DFT results

Task: estimate the DFT-r2SCAN result for the (010) surface of Pd3RhSe4 (space group P2/m).
Answer: surface energy per unit area 0.56 J m⁻²

Q: What does DFT-r2SCAN give for the (01-13) face of Be8MgC3N2 (space group P-3m1)?
A: The surface energy per unit area is 1.66 J m⁻².

Task: estimate the r2SCAN+U result for the (100) face of FeLiP2O7 (space group P-1) (remark: may be polar).
Answer: surface energy per unit area 0.42 J m⁻²

Q: What does DFT-r2SCAN give for the (001) face of NiTh4C2N2 (space group I4/mmm) (non-spin-polarized)?
A: The surface energy per unit area is 0.86 J m⁻².